| Formula | Space group | Case | Functional | Remark | Result |
|---|---|---|---|---|---|
| orthorhombic Fe2CoNi4 | Imm2 | - | r2SCAN | - | volume per atom 11 Å3/atom |
| Sc2In2GaN5 | R3m | at 20 GPa | SCAN | doubtful | orientationally averaged effective hole mass (harmonic average) 0.449 m₀ |
| Pt3Si | C2/m | -2% biaxial strain in the (100) plane | r2SCAN | - | longest Si–X distance (X = first-shell neighbor) 2.559 Å; strain along the (100) plane normal 2.516 % |
| HfTi2PdNi3P4 | Pm | at 8 GPa | rev-vdW-DF2 | - | density of states within about 0.4 eV of the Fermi energy 0.360 states/eV per atom |
| spinel zinc gallium oxide | Fd-3m | - | HSE06 | - | calculated direct band gap 4.529 eV; median energy of optical transitions 11.59 eV |
| orthorhombic Y4BSeS2 | Cmmm | - | HISS | - | calculated VBM–CBM gap 0.0 eV |
| tetragonal ordered K1.5Na0.5CrF6 | P-4m2 | - | PBE+U | - | lattice parameter a 5.931 Å; c-axis length 8.063 Å |
| tetragonal Mn4Ni | I4/m | - | SevenNet-l3i5 (machine-learned potential) | without LO-TO splitting | maximum zone-center phonon frequency (no LO-TO splitting) 293 1/cm |
| monoclinic KAgCl3 | C2/c | - | PBEsol | - | Debye characteristic temperature from elastic data 152.7 K |
| Ni6CuAgIn4 | I4/mmm | on the lattice of Ni6CuAgAl4 | PBEsol | - | elastic tensor component C33 330.0 GPa; elastic tensor component C44 159.1 GPa; ν (Hill average) 0.389; isotropic aggregate V_P 6.011 km s⁻¹; polycrystalline transverse sound velocity 2.561 km s⁻¹; Debye characteristic temperature from elastic data 377.9 K |
| BaZnAsF | P4/nmm | - | GW (G0W0 from r2SCAN) | - | calculated VBM–CBM gap 1.2 eV |
| rhombohedral Zr4CuZnGa2 | R-3m | - | LDA (VWN) | - | density of states within about 0.2 eV of the Fermi energy 0.774 states/eV per atom |